First-principles data

compound; symmetry; theory; result
rock salt NbC; -; r2SCAN; centre of the filled Nb d states -4.68 eV
LaAc3Fe4O12; Pmc21; r²SCAN+U; volume 12.6 Å³ per atom